Simulation summary

amorphous HfO$_{2}$ with 6.7 OH/nm², reaction O-H* + HfCpCl3 → O-HfCl3* + CpH (HfCpCl3 = trichloro(cyclopentadienyl)hafnium) at a full inhibitor layer of acetylacetone (enol) (bound by Hacac + OH* → C5H7O2* + H2O; 3.3 per nm²), less one molecule per cell,, in-plane cell area 1.19 nm² by r²SCAN+rVV10 (remark: one patch of a glass that a learned potential made) -> QTAIM charge of the reacting O atom at the transition state -1.31 e, QTAIM charge of the reacting H atom at the transition state 0.41 e, QTAIM charge of the reacting Hf atom at the transition state 2.52 e, QTAIM charge of the reacting C atom at the transition state -0.19 e
methylated amorphous SiO$_{2}$ as a model for SiOCH, with 2.8 Si–CH$_{3}$ nm⁻² and 1.4 OH nm⁻², reaction O-[C3H9Si]* + Al(iBu)3 → O-Al(iBu)2* + [C3H9Si]iBu (Al(iBu)3 = triisobutylaluminium) at a full inhibitor layer of (dimethylamino)trimethylsilane (bound by SiMe3(NMe2) + H* → SiC3H9* + C2H7N; 0.7 per nm²), in-plane cell area 1.45 nm² by r²SCAN+rVV10 (remark: one patch of a glass that a learned potential made; the slab may have a lower form) -> QTAIM charge of the reacting O atom at the transition state -1.72 e, QTAIM charge of the reacting Si atom at the transition state 2.88 e, QTAIM charge of the reacting Al atom at the transition state 2.40 e, QTAIM charge of the reacting C atom at the transition state -0.70 e